* cubic zirconium tungstate (space group P2_13, cubic): derived from the study of a defect (r2SCAN, against HSE06's band edges), and from the study of self-trapping (r2SCAN, with the carrier's self-interaction removed) cost of replacing a hole by a proton -1.67 eV
* Li4Ru6Ga2Al5 (space group I4/mmm, tetragonal): r2SCAN+rVV10 net moment 0.00 μB/atom
* anhydrous magnesium chloride (space group P4_2/mnm, tetragonal): TDDFT on the F centre (PBE0, in an embedded cluster) mean energy of the F centre's absorption band by TDDFT 3.63 eV, photon energy of the lowest part of the F centre's band by TDDFT 3.14 eV, splitting of the F centre's band by TDDFT 1.27 eV
* CsRb2CaH5 (space group Immm), (110) surface: r2SCAN+rVV10 (remark: may be polar) surface energy 0.59 J/m2
* Lu12Zr11PO41N (space group Cm): HSE06 hybrid DFT calculated band gap 4.96 eV
* HfZrN2IBr (space group P21/m): G0W0 with the Wannier-Mott model (from r2SCAN) energy of the lowest direct exciton by G0W0 and the Bethe-Salpeter equation 3.05 eV
* Pd5PbBi (space group Cm, monoclinic): DFT-LDA shear modulus 31 GPa, Young's modulus 87 GPa
* NdAc7O8Te4 (space group P2_1/m, monoclinic): r2SCAN meta-GGA bulk modulus 66 GPa
* InAsO4 (space group C2/m): r2SCAN+rVV10 calculated band gap 2.22 eV
* Tl4Sr8AuNb11O40 (space group P4/m, tetragonal): r2SCAN meta-GGA volume 14.6 Å³/atom
* LiPtRhO4 (space group Imma, orthorhombic): r2SCAN meta-GGA energy of formation -1.14 eV/atom
* Ba2Ag2NiO2Se2 (space group I4/mmm, tetragonal): r2SCAN meta-GGA energy of formation -1.47 eV/atom
* NbCu3Po4 (space group P-43m): r2SCANh calculated least direct gap 1.87 eV, density 8.17 g/cm³, energy above competing phases -43 meV/atom
* LiMg2Ni (space group Fm-3m, cubic), (210) surface, no spin: r2SCAN meta-GGA surface energy 1.07 J/m2
* Sr3LaAl8 (space group R3m, rhombohedral): r2SCAN meta-GGA energy of formation -0.35 eV/atom
* CdZnSi2As4 (space group I-4): r2SCAN+rVV10 energy of formation -0.22 eV/atom
* Lu6Nb3C8 (space group P-31m): r2SCAN meta-GGA shear modulus 129 GPa, Young's modulus 309 GPa
* Sc4Ag3Ga (space group P4/mmm, tetragonal): r2SCAN meta-GGA volume 19.7 Å³/atom
* CaMg2Zr3N6 (space group Fddd, orthorhombic): G0W0 from r2SCAN calculated excess of the least direct gap over the band gap by G0W0, before the exciton 0.00 eV
* Ca3Ga4O9 (space group Cmm2): a calculation of effective masses (r2SCAN on HSE06's structure, without spin-orbit coupling) distance from the electrons' edge to the other spin's 0.00 eV, electrons' distance to the next band at their edge 1.91 eV, holes' least distance to the next band, among the states near their edge 0.00 eV, hole mass in the lightest direction 2.32 mₑ, distance from the holes' edge to the other spin's 0.00 eV, holes' distance to the next band at their edge 0.20 eV
* La5BiTi6Sb6O36 (space group C2, monoclinic), (211) surface: r2SCAN meta-GGA surface energy 1.17 J/m2
* V5S9 (space group P-3m1, trigonal): r2SCAN meta-GGA volume 17.9 Å³/atom
* SnSi23O48 (space group C2/m): r2SCAN0 density 4.54 g/cm³, energy above competing phases 158 meV/atom
* Sc6(CN2)3N4 (space group R-3m, rhombohedral): r2SCAN meta-GGA net moment 0.00 μB/atom
* zinc chromate(VI) (space group Cmcm, orthorhombic): r2SCAN+rVV10 volume 11.7 Å³/atom
* Zn2SiO5 (space group Imm2, orthorhombic): r2SCAN meta-GGA bulk modulus 102 GPa
* CaOs2Ge2 (space group I4/mmm, tetragonal): DFT (PBEsol) volume 17.8 Å³/atom
* Ba4Zn4Ge19 (space group R3c, rhombohedral), (02-21) surface: r2SCAN meta-GGA surface energy 0.74 J/m2
* LiZn3InS5 (space group C2, monoclinic): r2SCAN+rVV10 shear modulus 27 GPa, Young's modulus 70 GPa
* Hf2Zr6C5O4 (space group C2/m, monoclinic): r2SCAN meta-GGA calculated band gap 0.00 eV
* Bi2Po3 (space group C2/m, monoclinic): r2SCAN+D4 calculated excess of a free layer's least direct gap over its band gap 0.12 eV, depth of a free layer's highest filled level below the vacuum's 4.98 eV, step in the vacuum level across a free layer 0.00 eV, calculated excess of a free layer's band gap over the crystal's 0.47 eV, net moment of a free layer 0 μB per nm²
* LiAl6Sb6Br (space group Pmn2_1, orthorhombic): r2SCAN+rVV10 density 4.04 g/cm³, energy above competing phases 48 meV/atom, cohesive energy 3.43 eV/atom